DFT results

Task: estimate the HSE06-D3(BJ)//r2SCAN+rVV10 result for the etch step (*O)SiF3 + HF(g) + H2O(g) → *OH + H2O(g) + SiF4(g) (HF breaking the last Si-O back bond, with H2O as the proton's relay; once the site has reacted with 2 HF) on a-SiO2 with a free-OH surface coverage of 1.4 groups/nm² (at the Si that starts bonded to F at 1.56, F at 1.57, F at 1.58 and O at 1.59 Å, whose 1.59 Å bond breaks, 1.45 nm² cell) (remark: one patch of a glass that a learned potential made; one site of one small amorphous model; the surface is metastable, as it has a lower form).
Answer: calculated initial thin-slab band gap including surface states 6.79 eV, pre-reaction highest occupied energy level of the slab with respect to vacuum -8.91 eV, E_LUMO − E_vac of the slab before reaction -2.13 eV, calculated electronic gap of the thin product slab (surface states included, no gas-phase products present) 6.73 eV, vacuum-referenced energy of the slab's highest occupied state after reaction and desorption of any volatile product -8.67 eV and vacuum-aligned lowest unoccupied level of the product slab, free of gaseous products -1.94 eV

Task: estimate the HSE06-D3(BJ)//r2SCAN+rVV10 result for the etch step H2O2(g) → H2O (near the surface, with no covalent bond to it) + O (on the site's own Si and its neighbour Si), with the surface's Si-Si parted (the first reaction of H2O2 near the Si-Si back bond of (*Si)(*SiH)SiF2; once the site has reacted with 1 HF) on (110) surface of silicon with every outermost atom terminated by a single hydrogen atom (1.25 nm² cell) (remark: its k-points omit Γ, so the gap may be too wide).
Answer: calculated initial thin-slab band gap including surface states 2.49 eV, pre-reaction highest occupied energy level of the slab with respect to vacuum -5.75 eV, E_LUMO − E_vac of the slab before reaction -3.26 eV, calculated gap between the highest occupied and lowest unoccupied levels of the thin slab at the TS, including surface states 1.96 eV and calculated thin-slab band gap including surface states with the products adsorbed 2.49 eV